Compound  Symmetry  Method  Result
Co2Ca4BaN4  P4/ncc, no. 130  HSE06  calculated Eg^dir 1.74 eV
Bi4Pt3  C2/m, no. 12  r2SCAN  plasma frequency 4.89 eV; root mean square (RMS) electron velocity on the Fermi surface 7.08 ×10⁵ m/s; ρ0λ product 15.3 ×10⁻¹⁶ Ω m²; lowest free-carrier plasma energy 3.85 eV; largest principal value of ωp 5.54 eV; electrical resistivity times electron mean free path (ρ·λ) for transport along the best axis 12.2 ×10⁻¹⁶ Ω m²
La5Ga2Sn  I4/mcm  r2SCAN  gallium electric field gradient (Vzz) 4.59 ×10²¹ V/m²; EFG asymmetry parameter η at the Ga site 0.71; abs(CQ) for Ga 19.0 MHz; highest Ga NQR frequency 10.3 MHz; tin electric field gradient (Vzz) -3.42 ×10²¹ V/m²; EFG asymmetry parameter η at the Sn site 0.00
Pt4PdRh3  I4/mmm, no. 139  r2SCAN  D(EF) 1.44 per eV per atom
SmPmO2Cl2  P4mm, no. 99  r2SCAN  average Pm Bader charge 2.17 e; average Sm Bader charge 2.17 e; average O Bader charge -1.38 e; average Cl Bader charge -0.80 e
InCuMg2  P6_3/mmc, no. 194  r2SCAN  Cu 3d electron count per atom (filled states) 9.8; centroid of the occupied Cu 3d PDOS (EF = 0) -3.70 eV; In 5s electron count per atom (filled states) 1.5; centroid of the occupied In 5s PDOS (EF = 0) -6.16 eV; In 5p electron count per atom (filled states) 3.4; centroid of the occupied In 5p PDOS (EF = 0) -2.98 eV
Al5InBa5  P-6m2, no. 187  r2SCAN  mean Ba Bader volume 31.8 Å³; mean In Bader volume 61.0 Å³; mean Al Bader volume 28.7 Å³
BiBa4Te2  I4_1/amd, no. 141  r2SCAN+rVV10  magnetization 0.034 T; P(EF) 47 %